- C₁₀H₁₃ClN₄O₅S₂ (P-1): r2SCAN+rVV10 shifted to the HSE06 gap refractive index at 589 nm (at 29° from a) 1.59, refractive index at 589 nm (nearly perpendicular to the ab plane) 1.85, refractive index at 589 nm (at 45° from b) 1.95
- C₁₂H₁₂CoO₆ (P2₁/c): r2SCAN+rVV10 shifted to the HSE06 gap refractive index at 589 nm (at 26° from c) 1.57, refractive index at 589 nm (along b) 1.89, refractive index at 589 nm (at 23° from a) 2.32
- LiTlGa₂Cl₈ (R-3): r2SCAN shifted to the HSE06 gap with spin–orbit coupling refractive index at 589 nm (across c) 1.85, refractive index at 589 nm (along c) 1.83
- C₂H₄N₄O₂S₂ (P2₁/c): r2SCAN+rVV10 shifted to the HSE06 gap refractive index at 589 nm (along b) 1.80, refractive index at 589 nm (at 26° from a) 1.82, refractive index at 589 nm (at 13° from c) 1.92
- SrCa2WO6 (R-3): r2SCAN shifted to the HSE06 gap refractive index at 589 nm (across c) 2.02, refractive index at 589 nm (along c) 2.05
- Bi₄In₉Ga₃S₂₄ (Pm): r2SCAN shifted to the HSE06 gap with spin–orbit coupling refractive index at 589 nm (at 4° from a) 2.98, refractive index at 589 nm (nearly perpendicular to the ab plane) 3.02, refractive index at 589 nm (along b) 3.13
- LiTaO₃ (Pnma): r2SCAN shifted to the HSE06 gap refractive index at 589 nm (along a) 2.20, refractive index at 589 nm (along b) 2.18, refractive index at 589 nm (along c) 2.17 [experimental value: LiTaO3 (R3c): refractive index = 2.176 (at 600 nm, in the basal plane), refractive index = 2.1341 (single crystal, at 1200 nm, along c)]
- LiSrMnCl6 (C2): r2SCAN+U+rVV10 shifted to the HSE06 gap refractive index at 589 nm (at 35° from a) 1.61, refractive index at 589 nm (at 37° from c) 1.86, refractive index at 589 nm (along b) 1.88
- La3CoWO6S3 (P63/m): r2SCAN shifted to the HSE06 gap refractive index at 589 nm (across c) 3.58, refractive index at 589 nm (along c) 3.20
- C9H14Br4 (P-1): r2SCAN+rVV10 shifted to the HSE06 gap refractive index at 589 nm (along b) 1.73, refractive index at 589 nm (at 5° from c) 1.80, refractive index at 589 nm (nearly perpendicular to the bc plane) 1.85
- LaCuO₃ (Ama2): r2SCAN shifted to the HSE06 gap refractive index at 589 nm (along a) 2.89, refractive index at 589 nm (along b) 2.48, refractive index at 589 nm (along c) 2.27
- Sr2ZrTe4 (Pbam): r2SCAN+rVV10 shifted to the HSE06 gap refractive index at 589 nm (along a) 3.56, refractive index at 589 nm (along b) 4.19, refractive index at 589 nm (along c) 3.47
- C12H24N3O12Tb (R3): r2SCAN+rVV10 shifted to the HSE06 gap refractive index at 589 nm (across c) 1.62, refractive index at 589 nm (along c) 1.66
- Ba2CaBi2 (Cmc21): r2SCAN+rVV10 shifted to the HSE06 gap refractive index at 589 nm (along a) 3.72, refractive index at 589 nm (along b) 3.87, refractive index at 589 nm (along c) 4.05
- Cu2TcCl6 (R-3): r2SCAN+rVV10 shifted to the HSE06 gap refractive index at 589 nm (across c) 4.42, refractive index at 589 nm (along c) 3.00
- K2LiCaBr5 (Cmc21): r2SCAN+rVV10 shifted to the HSE06 gap refractive index at 589 nm (along a) 1.74, refractive index at 589 nm (along b) 1.74, refractive index at 589 nm (along c) 1.73
- Sr3Mg2Cu2P4 (P-3m1): r2SCAN shifted to the HSE06 gap refractive index at 589 nm (across c) 3.70, refractive index at 589 nm (along c) 3.20
- Ba₄Co₆F₁₉ (C2): r2SCAN+U shifted to the HSE06 gap refractive index at 589 nm (along c) 3.73, refractive index at 589 nm (along b) 1.39, refractive index at 589 nm (perpendicular to the bc plane) 1.57
- CrOCl (Pmmn): r2SCAN+U+rVV10 shifted to the HSE06 gap refractive index at 589 nm (along a) 2.16, refractive index at 589 nm (along b) 2.07, refractive index at 589 nm (along c) 2.05
- CsAs₄O₆I (P6/mmm): r2SCAN+rVV10 shifted to the HSE06 gap refractive index at 589 nm (across c) 2.16, refractive index at 589 nm (along c) 1.98
- Cs₂RaAm₂O₇ (I4/mmm): r2SCAN shifted to the HSE06 gap refractive index at 589 nm (across c) 2.22, refractive index at 589 nm (along c) 2.27
- CsNaOs2O8 (P-3m1): r2SCAN shifted to the HSE06 gap refractive index at 589 nm (across c) 1.69, refractive index at 589 nm (along c) 1.70
- LiCa₂AuN₂ (P4₂/mnm): r2SCAN shifted to the HSE06 gap refractive index at 589 nm (across c) 3.52, refractive index at 589 nm (along c) 2.84
- SnS (P4/nmm): r2SCAN+rVV10 shifted to the HSE06 gap refractive index at 589 nm (across c) 5.01, refractive index at 589 nm (along c) 3.60 [experimental value: SnS (orthorhombic): refractive index = 3.6 (single crystal, infrared, extrapolated to zero wavelength, excluding lattice and free-carrier parts, infrared reflection)]